formula & symmetry & case & theory & result \\
\hline
HfGeO4 & C2 & - & DFT (r2SCAN) & modulus of rigidity (G) 86 GPa; Young's modulus E 229 GPa \\
Cs8PdI6 & P4/mmm & (103) surface & r2SCAN+rVV10 & surface energy γ 0.21 J m⁻² \\
orthorhombic langbeinite-type K2Ca2(SO4)3 & - & (001) facet & DFT (r2SCAN) & surface energy γ 0.52 J m⁻² \\
Ba3NiO4 & R-3 & - & r2SCAN+U+rVV10 & calculated band-gap energy 2.28 eV \\
HfTi5N6 & C2/m & - & DFT (r2SCAN) & volume per atom 9.9 Å³/atom \\
TlNb12WO33 & Pmmm & - & DFT (r2SCAN) & formation enthalpy -2.75 eV per atom \\
Pt2HfIn & Fm-3m & hydrogen at an interstitial site (H_i) & DFT (PBEsol) & H binding energy (one added atom) -0.09 eV; volume change on inserting one H atom 0.7 Å3; change in total magnetization of the cell upon insertion of one H atom 0.00 μ_B \\
CdIn10SnTe12Se6 & P1 & - & r2SCAN+rVV10 & modulus of rigidity (G) 9 GPa; Young's modulus E 24 GPa \\